Formula; Case; Method; Remark; Result
a free-standing (201) film of 8 cation layers cut from antipolar orthorhombic (Pbca) Hf0.5Zr0.5O2; indexed on a 10.0 × 5.2 × 5.1 Å cell, Hf and Zr in alternate planes, with 3 H2O taken up on each face per 75 Å² cell; r2SCAN+rVV10; not checked against measurements; "tensile surface stress along the 5.24 Å in-plane lattice vector (compression negative) -1.09 N/m; surface stress component perpendicular to the 5.24 Å axis (positive in tension) 1.36 N/m; unsigned shear surface stress along the cell's 5.24 Å side 0.04 N/m"
gas-phase dissociation NbCl5(NMe3) → NbCl4(NMe3) + Cl; -; B2GP-PLYP-D3(BJ)//ωB97X-D3(BJ); not checked against measurements; dissociation energy at 0 K 2.87 eV
bare C54-TiSi2(001); "surface Ti atom (bonded to H and 8 Si; 0.1 Å below the adsorbate-free surface's top heavy atom) beside reacted AlHMe2 (split into C2H6Al (on Si and Ti) and H (on Si and Ti)), coverage 0.64 per nm²"; PBEsol ΔSCF on r2SCAN+rVV10 geometries; "its lab check passed, but had no case like this; the thin slab distorts; the surface is metastable, as it has a lower form; other products may be lower"; Ti 2p3/2 binding energy shift relative to the substrate peak 0.32 eV
Si-N bond-breaking reaction in wet etching of silicon nitride by aqueous F⁻ (cluster model Si(NH2)3-NH2); plus 2 explicit H2O, etchant conc. 1 M, proceeding associatively; PBE0-D3(BJ)/SMD//B3LYP-D4; this method missed its lab check; "G(reactant complex) − G(separated reactants) at 25 °C 24.6 kJ mol⁻¹; first transition-state free energy referenced to the reactants at infinite separation (silicon–fluorine bond formation, 25 °C) 69.9 kJ mol⁻¹; ΔG for forming the first intermediate, an adduct, from the separate reactants at 25 °C 45.7 kJ mol⁻¹; G(TS2) − G(separated reactants) for H transfer at 25 °C 42.7 kJ mol⁻¹; G_rel of intermediate 2 (adduct, 25 °C, reference: reactants at infinite separation) 37.2 kJ mol⁻¹; TS3 free energy vs. free reactants (Si-N bond rupture, 25 °C) 64.7 kJ mol⁻¹"